K3LaTb2S6 in C2/m by CAM-B3LYP (remark: doubtful: it includes the strain energy of another functional's geometry) → mixing energy relative to KTbS2 and KLaS2 in the R-3m structure 5.147 meV/atom